Al2PAs (I-42d), (110) surface, 7.9 Å film / HSE06 / computed smallest valence-to-conduction band gap at the same k-point: 2.255 eV